First-principles data

r²SCAN+rVV10 run on calcium-doped Hf0.5Zr0.5O2 in the polar Pca2_1 phase, Ca on 3.12% of cation sites with compensating V_O on 1.56% of O sites, lattice-matched to the polar phase's (001) plane under +3% biaxial strain, own minimum-energy orientation, cation disorder from a single Zr16Hf15CaO63 SQS (remark: not checked against measurements) finished: smallest of the three pseudocubic lattice parameters = 4.958 Å, intermediate pseudocubic lattice parameter = 5.196 Å, longest pseudocubic axis = 5.411 Å